zinc-blende ZnS [F-43m], Sn replacing S; DD-RSH-CAM; distance between Sn and its nearest neighbor S in the +4 charge state 2.60 Å; tin displacement from the lattice site in the +4 charge state 1.58 Å; distance between Sn and its nearest neighbor S in the +3 charge state 2.67 Å; tin displacement from the lattice site in the +3 charge state 1.19 Å; distance between Sn and its nearest neighbor Zn in the +1 charge state 2.70 Å; tin displacement from the lattice site in the +1 charge state 0.01 Å